According to PBEsol on r2SCAN geometries, Re on Ta's site in amorphous Ta4N (mean over sites) (remark: not checked against measurements; a learned potential made the glass; sites were chosen for an easy hop of the host's atom) has a barrier to hop into a neighbouring Ta vacancy of 1.51 eV.